the reaction Rh(CH3C(O)CHC(CH2)O)(acac)2* → Rh(acac)2* + CH3C(O)CHC(CH2)O* on Si-terminated MnP-type RhSi(011) (axes b < a < c) (acac: acetylacetonate) was studied in RPBE//rev-vdW-DF2 (remark: the barrier may be too low, as DFT didn't follow the whole path; the saddle is mainly another motion than the bond's breaking), where its energy barrier for the surface reaction from the adsorbed initial state equals 1.17 eV.
an adlayer of N(CH3)2 on Si/Ti-terminated Ti5Si3(0001) (1.44 nm² cell) was studied in r2SCAN+rVV10//rev-vdW-DF2 (remark: not checked against measurements; run without spin, with rev-vdW-DF2's change with spin added), where its average formation energy ΔE_form per adsorbed species at 4.2 adsorbates/nm², with gaseous CH4, NH3 and H2 as references equals 0.88 eV.
The reaction HBr(g) → Br(surface) + 1/2 H2(g) on initially clean Ir(111) after adsorption of 1.3 Br atoms per nm² (periodic surface cell, 0.76 nm² in area) was studied in rev-vdW-DF2//r2SCAN+rVV10 (remark: r2SCAN+rVV10 missed its lab check), where its mean ΔE_rxn from zero up to this coverage equals -1.37 eV.
Within B3LYP-D4/C-PCM, aq. HO2⁻ oxidation of GeH(GeH3)(SiH3)-SiH3 (Ge-Si bond, cluster model for SiGe) (3 additional explicit water molecules, 1 M etchant, stepwise oxidation) (remark: this method missed its lab check; ωB97M-V's barriers for Ge and SiGe are far above those from measured etch rates) is found to have a rise in G at 25 °C evaluated between the same two points as the ωB97M-V barrier of 49.4 kJ/mol.
Within RPBE//PBE0-D3(BJ), the gas-phase reaction Al(N(CH3)2)2(MeCp) → Al(N(CH3)2)(MeCp) + N(CH3)2 (remark: not checked against measurements) is found to have a molar reaction enthalpy at 298 K of 266.9 kJ/mol.
Within RPBE//rev-vdW-DF2, H transfer from adsorbed cyclo[C(CH2)CCHCHCH] to the Si-terminated PtSi(011) surface (indexed with b < a < c) to form adsorbed cyclo[C(CH)CCHCHCH] is found to have an energy barrier for the surface reaction from the adsorbed initial state of 1.12 eV.
a free-standing (110) film of 8 cation layers cut from cubic (Fm-3m) ZrO2 (with 3 H2O taken up on each face per 36 Å² cell) was studied in r2SCAN+rVV10 (remark: not checked against measurements; the film left that phase as it relaxed, and what it became depends on the search), where its mean bond length in cation plane 1 from each surface, averaged over both sides equals 2.093 Å, its mean bond length in cation plane 2 from each surface, averaged over both sides equals 2.138 Å, its mean bond length in cation plane 3 from each surface, averaged over both sides equals 2.141 Å and its mean bond length in cation plane 4 from each surface, averaged over both sides equals 2.143 Å.
Within a collision-limit estimate on ωB97M-V//PBE0-D3(BJ), the gas-phase reaction Rh(C5Me5)(CO)2 → Rh(C5Me5)(CO) + CO (remark: not checked against measurements; a ground state's spin is unsure) is found to have a common logarithm of an upper bound on the high-pressure-limit rate constant in s⁻¹ at 200 °C of -4.7, a common logarithm of an upper bound on the high-pressure-limit rate constant in s⁻¹ at 300 °C of -0.7 and a common logarithm of an upper bound on the high-pressure-limit rate constant in s⁻¹ at 400 °C of 2.1.
Within r2SCAN+SOC, trigonal LaGeI (space group P-3m1) (geometry optimized at the r²SCAN level) (remark: without dispersion, so weakly bound layers or chains may lie too far apart) is found to have a resistivity–mean free path product for transport along a, constant-λ approximation of 25.8 ×10⁻¹⁶ Ω m², a ρ₀λ product along c (constant mean free path approximation) of 2240 ×10⁻¹⁶ Ω m² and a product of bulk resistivity and electron mean free path ρ_0λ (constant λ, conductivity averaged over directions) of 38.4 ×10⁻¹⁶ Ω m².
Within HISS, a C dangling bond (backed by three Si) near the interface of SiO2 on the polar faces of 4H-SiC (0.8 Å into the 4H-SiC from interface 2, the C face, (000-1), of 4H-SiC against SiO2, total charge +1, reaction: C-H + H on an anion → bare C + H2) (remark: one path at one site in one model; the same calculation in HSE06 missed its lab check) is found to have a forward reaction barrier of 4.13 eV, a reverse barrier of 0.41 eV and a reaction energy of 3.72 eV.
the gas-phase reaction NbCl5 + HF → NbFCl4 + HCl was studied in transition-state theory on ωB97M-V//PBE0-D3(BJ) (remark: not checked against measurements; the barrier from the reactants' complex may be much higher), where its log10 of the reaction frequency per molecule (s⁻¹) in 100 Pa of co-reactant at 200 °C equals 2.8, its log10 of the reaction frequency per molecule (s⁻¹) in 100 Pa of co-reactant at 300 °C equals 2.9 and its log10 of the reaction frequency per molecule (s⁻¹) in 100 Pa of co-reactant at 400 °C equals 2.9.
the aqueous conversion of [In(CH5N)(H2O)5]³⁺ (octahedral, singlet, ligand bound by 1 amine N) to [In(CH5N)(H2O)6]³⁺ (pentagonal bipyramidal, singlet, ligand bound by 1 amine N) (balanced by liquid water; ligand, in any protonation state: methylamine) was studied in ωB97M-V/SMD//B3LYP-D4 with no outer waters (remark: not checked against measurements), where its ΔG°(25 °C) equals 11.6 kJ/mol.
Within PBEsol, anatase TiO2:In,Ta (2 In and 2 Ta at Ti sites, 8-formula-unit cell) (most stable ordering identified (P-1), optimized at zero stress, undistorted anatase axes labeled so that a ≤ b) (remark: the same calculation in PBEsol on the r2SCAN+rVV10 structure missed its lab check) is found to have an ion-clamped dielectric constant in the a direction of 5.49, an ε_∞ along b of 5.33 and an electronic (ion-clamped) permittivity along c of 5.15.
Re–vacancy pair on the Al sublattice in tetragonal AlRe2 (space group I4/mmm) was studied in r2SCAN (remark: this method missed its lab check on diffusion in compounds; uses lower magnetic states in which it wasn't relaxed), where its activation energy for migration within the ab plane equals 3.47 eV, its sum of defect formation energy and basal-plane migration barrier, stoichiometric crystal at 300 °C equals 7.47 eV, its activation energy for basal migration, measured from the lowest-lying metastable configuration on the path equals 3.22 eV, its E_m along c equals 4.81 eV, its c-axis diffusion activation energy Q, E_f + E_m, stoichiometric composition at 300 °C equals 8.82 eV and its migration energy along c, referenced to the lowest-energy metastable state on the migration path equals 4.58 eV.
the surface step Rh(CH2CHCH2)* + H* → Rh* + CH3CHCH2* on RhAl(110) terminated by both Al and Rh was studied in harmonic transition-state theory on RPBE//rev-vdW-DF2 (remark: the saddle is only one stage's, and another may be higher; DFT didn't follow the whole path), where its 200 °C forward rate constant per site at unit coverages, log10(k/s⁻¹) equals 2.5, its 300 °C forward rate constant per site at unit coverages, log10(k/s⁻¹) equals 4.3, its 400 °C forward rate constant per site at unit coverages, log10(k/s⁻¹) equals 5.6 and its log10 of the reverse reaction rate per site in s⁻¹ at unit coverages and 300 °C equals 8.8.
ion-pair production in the gas phase (e + GaH(NH2)2 → GaH(NH2)⁺ + NH2⁻ + e) was studied in CCSD(T)//ωB97X-D3(BJ) (remark: not checked against measurements), where its minimum energy thermochemically required for the reaction at 0 K equals 10.03 eV.